DFT results

compound & space group & case & method & remark & result \\
\hline
gas-phase dissociation Ni(EtCp)(OH)⁻ → Ni(EtCp)⁻ + OH & - & - & ωB97M-V//ωB97X-D3(BJ) & not checked against measurements; the double hybrid and the other functionals disagree; a ground state's spin is unsure & reaction energy for dissociation at 0 K 4.49 eV \\
CH$_2$ adsorbed on hydroxylated monoclinic HfO$_2$($\bar{1}$11) with 2.3 × 10¹⁴ terminal and 2.3 × 10¹⁴ bridging OH per cm² & - & coverage 0.76 per nm², reacted: CH3 (with H from the surface, on O) & HSE06-D3//r2SCAN+rVV10 & not checked against measurements; other products may be lower & energy of reactive adsorption from the gas phase, negative for exothermic adsorption -3.99 eV \\
Y-O bond breaking by aqueous H$_2$O$_2$ in the Y(OH)$_2$(H$_2$O)-OSi(OH)$_3$ cluster model of Y silicate without splitting the etchant's O-O bond & - & +3 explicit H₂O, c(etchant) = 1 mol/L, metal first coordinates the entering group, alternative to the most favorable path found & PBE0-D3(BJ)/SMD//B3LYP-D4 & this method missed its lab check; the metal has fewer neighbors than in many solids, so may react far more easily than its film; the metal may hold too few waters; ωB97M-V's barriers on metals are below measured ones; forms with a further bridge, which can be much lower, were left out & Gibbs free energy barrier at 25 °C (largest rise from the reactants or any preceding minimum) 48.3 kJ mol⁻¹ \\
the reaction Al(CH3CH(CH2)CH3)3Br* → Al(CH3CH(CH2)CH3)2Br* + CH3CH(CH2)CH3* on Al-terminated γ-TiAl(110) & - & - & RPBE//rev-vdW-DF2 & no saddle was found on the path & E$_{max}$(proposed path) − E(adsorbed reactant) 0.49 eV \\
gaseous IrCl3Br & - & name: bromotrichloroiridium & B2GP-PLYP-D3(BJ)//ωB97X-D3(BJ) & not checked against measurements; a ground state's spin is unsure & vertical ionization energy 10.15 eV; adiabatic ionisation energy 8.90 eV; E(neutral) − E(anion) with both at the neutral equilibrium geometry 4.22 eV; electron affinity (adiabatic) 4.44 eV \\
an isolated pair of neutral Ni and Br atoms & - & lowest electronic state found, positive if the Br end is positive & scalar-relativistic r2SCAN & - & electric dipole moment at an internuclear distance of 0.6 Å -0.39 D; electric dipole moment at an internuclear distance of 0.7 Å 0.14 D; electric dipole moment at an internuclear distance of 0.8 Å 1.42 D; electric dipole moment at an internuclear distance of 0.9 Å 0.56 D; electric dipole moment at an internuclear distance of 1 Å -0.37 D; electric dipole moment at an internuclear distance of 1.1 Å -0.71 D \\
AlH$_2$(acac)/Ru(0001) adsorption system & - & acac: acetylacetonate & rev-vdW-DF2 & - & zero-point energy change on adsorption (ΔZPE) 0 eV; net Bader charge of the adsorbate 0.49 e; ΔWF on adsorption, 1.02 nm² per adsorbate -1.82 eV; harmonic ν$_{max}$ of the adsorbate 3122 cm⁻¹ \\
CuAu-ordered GaAlAs2 & P-4m2 & Rh on Ga's site, an ordered alloy & r2SCAN with HSE06 band edges & less sure for a partly filled d or f shell & ε(+/0) − E$_v$ 0.56 eV; E$_c$ − ε(+/0) 1.29 eV; ε(0/-) − E$_v$ 0.93 eV; E$_c$ − ε(0/-) 0.92 eV \\